Calculated properties

## the reaction Si2H6* → SiH3SiH2* + H* on Si-terminated PtSi(011) (axes b < a < c) precovered with 17.7 Pt per nm², 1.58 nm² cell
optB88-vdW//rev-vdW-DF2 results
remark: the same calculation in rev-vdW-DF2 missed its lab check on clean surfaces' barriers; a pose with a barely broken bond is lower; an adsorbed state may be short-lived; no saddle, as the path falls straight to the products; a reactant or product has no intact minimum
energy of the proposed path's top above the separately adsorbed products: 1.45 eV

## elementary step Si$_{3}$H$_{8}$* → SiH$_{3}$SiH$_{2}$* + SiH$_{3}$* on the Si-terminated tetragonal WSi$_{2}$(112) slab bearing 12.9 O per nm², in-plane cell area 1.24 nm²
rev-vdW-DF2 results
remark: this method missed its lab check on clean surfaces' barriers; the surface itself rearranges; the layer rearranges into a higher form than its reference, and a lower one may exist; may include a further rebuilding of the surface; a lower path may have been missed; no saddle, and the path may rise further
energy of the proposed path's top above the separately adsorbed products: 2.91 eV
energy of the proposed path's top relative to the gas-phase reactant: 2.27 eV